| compound | symmetry | method | result |
|---|---|---|---|
| Be2CdZnO4 | P3m1 | GAM | elastic modulus C13 89.76 GPa; elastic modulus C33 313.6 GPa; elastic modulus C44 34.01 GPa; Poisson's ratio (Hill) 0.362; polycrystalline longitudinal sound velocity 5.963 km s⁻¹; transverse elastic wave velocity in the polycrystal 2.772 km s⁻¹ |
| Ca2Ag3Au | R-3m | vdW-DF-C09 | ΔH_f -0.39 eV per atom |